Calculated properties

Crystal	Space group	System	Functional	Remark	Result
B2CNi2Pr	I4/mmm	(100) facet, 3.6 Å thick film	PBEsol	-	DOS near E_F (about ±0.2 eV) 1.623 states/eV per atom; spin polarization P close to the Fermi level 69.69 %; maximum spin magnetic moment on a single atom 1.928 Bohr magnetons
FeRu	P4/mmm	(110) surface, 5.4 Å film	PBE	doubtful	DOS near E_F (about ±0.2 eV) 2.111 states/eV per atom
face-centered cubic palladium	-	-	LDA	-	DOS near E_F (about ±0.2 eV) 2.128 states/eV per atom; Fermi velocity averaged over the Fermi surface 3.010 10⁵ m/s
MoSi2Ti	Pmn21	-	LDA	-	DOS near E_F (about ±0.2 eV) 0.527 states/eV per atom
PtSTe3Ti	Pm	2D sheet, 2L	PBE+D3(BJ)	-	DOS near E_F (about ±0.2 eV) 0.237 states/eV per atom
rutile-type tungsten dioxide	-	(001) facet, 5.4 Å thick film	PBE	-	DOS near E_F (about ±0.2 eV) 0.178 states/eV per atom
NbReSi	P-62m	(10-10) surface, 11.9 Å film	r²SCAN	-	DOS near E_F (about ±0.2 eV) 0.445 states/eV per atom
PTe2Ti2	R-3m	2D sheet, 2L	LDA (VWN)	-	DOS near E_F (about ±0.2 eV) 0.473 states/eV per atom